Simulation summary

Task: estimate the r2SCAN result for Mg2Ir3P (R-3m, no. 166).
Answer: size of the Ir NMR quadrupolar coupling C_Q 419 MHz and highest ν_NQR(Ir) 214 MHz